Simulation summary

Calculations on Ruddlesden-Popper Sr4Ti3O10 with 4 Pb for Sr in 2 formula units (lowest arrangement found, stress-free, space group P1, the ideal Ruddlesden-Popper cell's axes a ≤ b) with DFT-LDA (remark: not checked against measurements; the cell is polar, so this may be a frozen ferroelectric's response; includes local shifts around the defects) yield an ionic polarization from formal charges of 2.9 μC/cm².

Calculations on (Ga, Cl) co-doped rutile TiO2 with 1 Ga replacing Ti and 1 Cl replacing O in 16 formula units (energetically most favorable arrangement found, stress-free monoclinic cell (Cm), referred to ideal rutile axes with a ≤ b) with DFT-LDA (remark: not checked against measurements; the rutile cell can't hold a distortion that may lower it; the cell is polar, so this may be a frozen ferroelectric's response; undoped rutile TiO2 comes out much too soft; includes local shifts around the defects) yield an ionic polarization from formal charges of 15.4 μC/cm².